Calculated properties

According to Stillinger-Weber (force field), zinc-blende HgSe (F4̄3m) (+2.4% (111) biaxial strain, out-of-plane dimension fixed) has an E_strain of 11.54 meV atom⁻¹ and an average of the two in-plane principal stresses (tension taken as positive) of 2.622 GPa.

According to DFT-PBEsol, LiMn₃NaO₆ (C2) (uniaxially strained by +3% along [100]) has a longest Mn–neighbour distance in the first coordination sphere of 2.249 Å and an average Poisson strain of -0.519 %.

According to DFT-PBEsol, Cu4PdNiSn2 (Pmm2) (-3% biaxial strain in the (001) plane) has a N(E) within ~0.2 eV of E_F of 0.375 states/eV per atom, an E_strain of 16.99 meV atom⁻¹ and an average of the two in-plane principal stresses (tension taken as positive) of -6.449 GPa.

According to PET-MAD-S 1.6 (machine-learned potential), Cd₃Mg₃SeTe₅ (P3m1) ((101̄0) plane strained biaxially by +1.2%) has an atomic volume of 33.7 A^3/atom.

At the revPBE+D3(BJ) level, ordered Sn₀.₃₁₂₅Ge₀.₆₈₇₅ (P3m1) shows an atomic volume of 26.4 A^3/atom.

According to rSCAN, Ir₄TaTi (F4̄3m) (remark: doubtful: it includes the strain energy of another functional's geometry) has a formation energy from the elements of -0.31 eV per atom.

According to DFT-PBEsol, Co₂FeMn (Imm2) ((001) plane strained biaxially by +1.2%) (remark: doubtful) has an E_strain of 3.650 meV atom⁻¹.

At the DFT-PBEsol level, CuInSn2O6 (Pmm2) (+2.4% uniaxial strain along [001]) shows a unit-cell parameter a of 3.414 Å, a b of 7.895 Å, a unit-cell parameter c of 5.226 Å, a density ρ of 6.033 g cm⁻³, an average nearest-neighbor distance ⟨d_NN⟩ of 2.006 Å and a minimum first-shell coordination distance d_min of Sn of 1.962 Å.

According to DFT-PBE, hexagonal La₂O₃ (uniaxially strained by +2% along [11̄00]) has an average Poisson strain of -0.799 %.

At the DFT-PBE level, BaCaV2O6 (P4/mmm) (spins ferromagnetic) shows a N(E) within ~0.2 eV of E_F of 0.343 states/eV per atom and a spin polarization near the Fermi level of 10.65 %.

At the DFT-PBE level, YMn2Ge2C (P4/mmm) shows an atomic volume of 14.0 A^3/atom.

At the DFT-PBE level, In2GaSc2Sb5 (Imm2) shows an atomic volume of 35.2 A^3/atom.